First-principles data

CuMgAg2Sc4 (Amm2), (1,1) superlattice by MS2 -> N(E) within ~0.4 eV of E_F 0.815 states/eV per atom
ZnAuY2 (Pmma) by DFT-r2SCAN -> ΔH_f -0.69 eV per atom